Task: estimate the HSE06 on r²SCAN geometries result for an O atom (bonded to 2 In and 1 Ga; 3.04 Å from the defect) at an O vacancy holding one H (charge -1; as H on metal; the missing O was bonded to 2 In and 1 Ga; nearest metals In at 1.6 Å, In at 2.0 Å, In at 2.9 Å, In at 3.5 Å and Ga at 3.5 Å) in reduced-density amorphous InGaZnO4 (ρ = 5.24 g cm⁻³) (remark: such values missed their lab check; a learned potential made the glass; metals trap two of the electrons, and in HSE06 such forms are almost never as stable as charge +1).
Answer: C_Q(¹⁷O) 3.78 MHz